Simulation summary

| Compound | Symmetry | System | Method | Remark | Result |
|---|---|---|---|---|---|
| SiH3Br adsorbed on Sc/Si-terminated ScSi(010) (axes c < a < b) | - | - | rev-vdW-DF2 | some starts fell apart, so it may be short-lived | shortest adsorbate-to-substrate Si–Sc bond distance 2.74 Å; shortest Si_ads–Si_surf distance 2.88 Å; shortest adsorbate-to-substrate H–Sc bond distance 1.99 Å; shortest adsorbate-to-substrate Br–Sc bond distance 2.83 Å; longest intra-adsorbate Si-H bond length 1.74 Å; silicon–bromine bond length in the adsorbate 2.52 Å |
| HfO2/SiO2 on (001) Si0.75Ge0.25 coherently strained to silicon | - | O atom (bonded to 1 Si at 1.62 Å and 1 Sb at 2.02 Å with an angle of 151°; bonded to the added Sb; at the Si0.75Ge0.25/SiO2 interface at the channel's upper face) at a Si dangling bond (backed by one Ge, one O and one Si) with Sb in place of the Si (charge 0; 0.3 Å into the Si0.75Ge0.25 from the Si0.75Ge0.25/SiO2 interface at the channel's upper face) in a stack | r2SCAN ΔSCF on HSE06 geometries | atoms' shifts narrowly missed their lab check; one small model of the interface; the alloy is an ordered stand-in | O 1s binding energy shift with respect to the same atom without the defect -0.94 eV |
| ligand redistribution GaF3(g) + SiH(CH3)3(g) → GaHF2(g) + SiF(CH3)3(g) | - | - | ωB97X-D3(BJ) | - | reaction entropy ΔS_r (298 K, 1 bar) 6.3 J/(mol K); zero-point energy correction to the reaction enthalpy -2.5 kJ mol⁻¹ |
| reaction Rh(MeCp)(chd)* → Rh(chd)* + (MeCp)* on Rh(211) precovered with 7.3 CO per nm² | - | 1.78 nm² cell, chd: 1,3-cyclohexadiene | r2SCAN+rVV10//rev-vdW-DF2 | the same calculation in rev-vdW-DF2 missed its lab check on clean surfaces' barriers; the slab's lower magnetic state isn't used | forward activation barrier from the adsorbed reactant 0.55 eV; transition-state level on the energy profile, with the gas-phase reactant as zero -2.35 eV |
| Al2O3 (amorphous, 7.2 surface OH per nm²) | - | C atom (in a molecule with no bond to the surface; bonded to H, 2 C and Hf; one of 10 alike) of intact adsorbed HfCp2Me2, adsorption density 0.90 nm⁻² | PBEsol ΔSCF on r2SCAN+rVV10 geometries | its lab check passed, but had no case like this; one small patch, and a learned potential made the glass; the surface is metastable, as it has a lower form | BE(C 1s) relative to E_vac of the surface prior to adsorption (single-line experimental calibration) 289.31 eV |
| TiN(111) with a complete NH monolayer at the would-be N positions | - | surface N atom (bonded to 3 Ti, and to B of the adsorbate; 0.1 Å above the adsorbate-free surface's top heavy atom) beside the adsorbed product of the step N-H* + BCl3 → N-BCl2* + HCl, adsorption density 1.08 nm⁻² | r2SCAN ΔSCF on r2SCAN+rVV10 geometries | its lab check passed, but had no case like this; an idealized termination; the product may have lower forms | N 1s binding energy (referenced to the Fermi level, calibrated to one measured line) 396.78 eV; E_B(N 1s) − E_B(substrate N 1s) -0.44 eV; ΔBE_initial(N 1s) vs. substrate peak -1.04 eV; final-state contribution to the N 1s core-level shift relative to the substrate peak 0.60 eV |
| fluorinated w-ZnO(10-10) (11.9 F/nm²) | - | ligand transfer F* + TiBr4 → Br* + TiFBr3, which hands Br to a top Zn atom (originally bonded to 4 F and 1 O), 1.34 nm^2 surface supercell | transition-state theory on rev-vdW-DF2//r2SCAN+rVV10 | r2SCAN+rVV10 missed its lab check on barriers; a higher saddle may lie on the way; a lower path may exist; the barrier may be largely the molecule's release from another site; the surface is metastable, as it has a lower form | log10(rate/s⁻¹) per free site, from the gas at 1 Torr and 350 °C 3.8 |
| hydroxylated anatase TiO2(001) with 4.7 terminal OH/nm² | - | reaction (O)2Ti(NMe2)2* + H2O → (O)2Ti(NMe2)(OH)* + HNMe2 (co-reactant's ligand exchange; following O-H* + Ti(NMe2)4 → O-Ti(NMe2)3* + HNMe2 and then O-H* + O-Ti(NMe2)3* → (O)2Ti(NMe2)2* + HNMe2; the grafted Ti is bonded to two O of the surface), periodic surface cell, 1.28 nm² | r2SCAN+rVV10 | other bonds change too; the starting fragment isn't quite the equation's | ΔZPE‡ (transition state minus adsorbed state) -0.04 eV; ZPE contribution to the adsorption energy of the precursor state before reaction 0.11 eV |
| cubic yttrium oxide | - | defect pair of Zr on the Y site and Ca on the Y site, q = +1, S = 1/2, 6-fold and 6-fold coordinated Y sites with mean O–Y distances of 2.28 and 2.28 Å, approximate C1 symmetry | DD-PBE0 on HSE06 geometries | - | spin population summed over all Ca atoms 0.00 electrons; spin population summed over all O atoms 1.02 electrons; spin population summed over all Y atoms -0.02 electrons; spin population summed over all Zr atoms 0.00 electrons |
| amorphous 4:2:3 indium-gallium-zinc oxide | - | Zn atom (bonded to 3 O; to 4 O without the defect; 2.01 Å from the defect) at an O vacancy (charge 0; the missing O was bonded to 2 In and 1 Zn; nearest metals In at 1.8 Å, Zn at 2.0 Å, In at 2.1 Å, In at 3.5 Å and Ga at 3.5 Å) | HSE06 on r2SCAN geometries | such values missed their lab check; a learned potential made the glass | ⁶⁷Zn quadrupole coupling C_Q (eQV_zz/h) 48.1 MHz |
| the reaction Ti(N(CH3)2)3(Cp)* → Ti(CH3NCH2)(N(CH3)2)2(Cp)* + H* on Si-terminated C49-TiSi2(021) (axes a < c < b) | - | - | r2SCAN+rVV10//rev-vdW-DF2 | the same calculation in rev-vdW-DF2 missed its lab check | forward activation barrier from the adsorbed reactant 0.94 eV; transition-state level on the energy profile, with the gas-phase reactant as zero -0.46 eV |
| regular O atom near the interface of Al2O3 on As-terminated In0.5Ga0.5As(001) | - | 1.5 Å into the amorphous Al2O3 from interface 1, the upper As-terminated (001) face of In0.5Ga0.5As against Al2O3, total charge +1, reaction: H in a bond of the channel → H on the interface's O | r2SCAN meta-GGA | one path at one site in one model; an end point may not be fully relaxed; more than one step, with one saddle converged; the path dips below its start; the reactants have a lower arrangement; not checked against measurements | forward barrier height 0.44 eV |
| reaction dmap* → CH3CHCH2N(CH3)CH3* + O* on Al-terminated Ni2Al3(10-11) | - | dmap: 1-dimethylamino-2-propoxide | rev-vdW-DF2 | - | length of the breaking C-O bond in the transition state 1.97 Å; TS imaginary mode frequency with a frozen slab (absolute value) 422 cm-1; Q_ads^TS (Bader, net) -1.56 e; ΔZPE‡ (forward) -0.12 eV |
| amorphous 2:1:2 indium-gallium-zinc oxide | - | O atom (bonded to 1 In, 2 Ga and 1 Zn at 1.88 to 2.29 Å), defect-free quenched configuration #5 | r2SCAN meta-GGA | such values missed their lab check; a learned potential made the glass | oxygen-17 quadrupolar coupling C_Q 1.27 MHz; EFG tensor asymmetry 0.60 |
| thermal ALD of CuAl2 on Al/Cu-terminated θ-CuAl2(101) from Cu(hfac)(vtms), then Al(C2H5)3 | - | doses: 10 Pa for 2 s then 100 Pa for 10 s, with 5 s purges, hfac: hexafluoroacetylacetonate, vtms: vinyltrimethylsilane, SiC5H12 | a mean-field microkinetic model on RPBE//rev-vdW-DF2 (worse than guessing on published processes) | this model missed its lab check; the precursor already loosens a ligand as it lands; the model has no sink for the precursor's carbon, so any that stays limits growth; saturation is unsure, as dense layers rebuild the surface; no growth of CuAl2, with solid C favoured; that may be false, as this functional puts deposition too far uphill; not yet steady | net GPC (Al, 100 °C) 0.00 atoms/nm²; net GPC (Cu, 100 °C) 0.00 atoms/nm² |
| Hf0.5Zr0.5O2 (polar orthorhombic, Pca2_1) co-doped with Al on 6.25% and Ti on 3.12% of cation sites, with charge-compensating vacancies on 1.56% of the O sublattice | - | fully relaxed, single Zr15Hf14Al2TiO63 SQS | r2SCAN meta-GGA | not checked against measurements; uncertain, as one strain is very soft | Hill bulk modulus, B_H 186 GPa; VRH shear modulus 84 GPa |
| Al | Fm-3m | randomly placed Ru atoms on Al sites, 12.0 per 100 lattice sites | GGA-PBEsol | - | typical Ru–Ru NN distance 3.08 Å; typical distance d(Ru–Al) to the closest Al atom 2.61 Å; typical Al–Al NN distance 2.70 Å |
| amorphous ternary oxide containing indium and zinc in a mole ratio of 2 to 1 | - | In atom (bonded to 6 O; 2.87 Å from the defect) at an O vacancy with one H 3.1 Å away (charge -1; as H on metal; the missing O was bonded to 3 In; the metals nearest to the vacant site are In at 1.5 Å, In at 2.1 Å, In at 2.4 Å, Zn at 2.4 Å and In at 3.6 Å) | r2SCAN meta-GGA | not checked against measurements; a learned potential made the glass; it may ionize in a larger cell; metals trap two of the electrons, and in HSE06 such forms are almost never as stable as charge +1; includes a lasting rearrangement of the glass; without the cell's charged background, about 0.2 eV higher per unit of positive charge; with the core hole its sign may differ | initial-state In 1s core-level binding energy shift relative to the In average in the defect-free film 0.15 eV; In 1s binding energy shift without final-state effects, relative to the same atom in the absence of the defect -0.23 eV |
| monoclinic HfO2 | P21/c | vacancy of Hf next to a vacancy of O, on the O site with 3 Hf neighbours at a mean 2.08 Å, net spin 0 μB at charge -2 and 1 μB at charge -3, in a metastable form at charge -3 | r2SCAN meta-GGA | the host also self-traps holes; from an extrapolated curve; such barriers missed their lab check, and real ones can be far lower | E_b (Marcus), hole capture, q = -3 1.88 eV |
| tungsten diffusion along the CSL heterointerface of Mo(110) and Ti-terminated TiN(111) | - | lattices matched 14:13 by surface cells, in-plane rotation 0.8°, TiN lattice strained to fit by 0.2% and -2.7% | GGA-PBEsol | the same calculation in r2SCAN missed its lab check; an idealized interface | activation energy for diffusion along [-111] (including any defect formation energy) 4.26 eV; activation energy for diffusion along [1-12] (including any defect formation energy) 4.26 eV; activation energy difference relative to bulk diffusion, along the easiest direction -0.21 eV; minimum Q_gb plus segregation energy, relative to lattice diffusion -0.20 eV |
| amorphous 3:2:1 indium-gallium-zinc oxide | - | O atom (bonded to 1 In, 1 Ga and 2 Zn at 1.84 to 2.29 Å), defect-free quenched configuration #5 | r2SCAN meta-GGA | such values missed their lab check; a learned potential made the glass | oxygen-17 quadrupolar coupling C_Q 2.50 MHz; EFG tensor asymmetry 0.50 |
| MgO | Fm-3m | B on Mg's site next to Ti on Mg's site, charge +2, spin 1/2, about C1 symmetry, nucleus: O with 1 Ti at 2.09 Å and 5 Mg at 2.11 to 2.12 Å, 2.09 Å from the atom with the most spin | PBEsol on HSE06 geometries | - | ¹⁷O hyperfine coupling (A_xx + A_yy + A_zz)/3 2.19 MHz; anisotropic part b of the ¹⁷O hyperfine interaction (A∥ = a_iso + 2b) -4.38 MHz; e²qQ/h for ¹⁷O 0.90 MHz; spin density integrated over the atom's Voronoi cell 0.033 electrons |
| clean (10-10) facet of GaN | - | ordered monolayer of the carboxylic acid C19H38O2 (R-COOH → RCOO* + H*, R = octadecyl, H* on a surface anion), grafting density 4.06 molecules/nm², 2 per simulation cell | r2SCAN+rVV10 on rev-vdW-DF2 geometries | this kind of calculation missed its lab check; such changes were mostly too negative | Φ_coated − Φ_uncoated (step in E_vac at zero band bending) -0.98 eV |
| OH on fluorinated monoclinic ZrO2(001) with F_br at 7.5 nm⁻² | - | adsorbed without dissociation, 0.93/nm² | r2SCAN+rVV10 | - | adsorbate charge state from Bader charge analysis (net charge, electron gain negative) -0.25 e; shift in the local vacuum level above the surface upon adsorption -0.26 eV; unsigned net spin moment of the adsorbate by Hirshfeld population analysis 0.58 μB |